First-principles data

Calculations on Sn2Rh (Fm-3m, no. 225) with r²SCAN yield a net magnetization of 0.00 μB/atom.
Calculations on ordered Hf0.5Zr0.5O2 (P21/c, no. 14) with r²SCAN yield a net magnetization of 0.00 μB/atom.
With r2SCAN+rVV10, we obtain for Zn2Tb3 (I4/mmm, no. 139) (remark: 4f moments left out) a net magnetization of 0.00 μB/atom.
Calculations on Sr2Ni2Cu15 (R-3m) with r²SCAN yield a net magnetization of 0.00 μB/atom.
Calculations on InCuLu (P-62m, no. 189) with r²SCAN yield a net magnetization of 0.00 μB/atom.
With r²SCAN, we obtain for ScTiB4 (P6/mmm) a net magnetization of 0.00 μB/atom.
Calculations on Al3Zr3C5 (P63/mmc, no. 194) with r²SCAN yield a net magnetization of 0.00 μB/atom.
Calculations on CuMg4 (C2/m, no. 12) with r²SCAN yield a net magnetization of 0.00 μB/atom.
With r2SCAN+rVV10, we obtain for Ag4Sn (P21/m) a net magnetization of 0.00 μB/atom.
With HSE, we obtain for BeMgTe2 (I-42d, no. 122) a net magnetization of 0.00 μB/atom.
Calculations on InSiTe3 (P-31m, no. 162) with HSE06+D3 yield a net magnetization of 0.00 μB/atom.
Calculations on clinopyroxene MgGeO3 (C2/c, no. 15) with r²SCAN yield a net magnetization of 0.00 μB/atom.
With r²SCAN, we obtain for Pt2Fe (I41/amd, no. 141) a net magnetization of 1.34 μB/atom.
With r²SCAN, we obtain for InMg2CuSe4 (I-42m, no. 121) a net magnetization of 0.00 μB/atom.
With r2SCAN+rVV10, we obtain for α-Nd2S3 (remark: 4f moments left out) a net magnetization of 0.00 μB/atom.
Calculations on Ni4Fe (I4/m, no. 87) with r²SCAN yield a net magnetization of 1.17 μB/atom. Measurements on Ni4Fe (fcc, Fm-3m) find a saturation moment per atom of 1 μB (0 K).